First-principles data

| compound | system | theory | remark | segregation energy relative to the equivalent site in bulk CuAl₂ (negative if bound), most stable site [eV] |
|---|---|---|---|---|
| θ-CuAl₂ (211) twin boundary with Sn replacing Al | GB solute coverage = 1.36 atoms nm⁻² | PBEsol | not checked against measurements; may include another fault beside the boundary | -0.10 |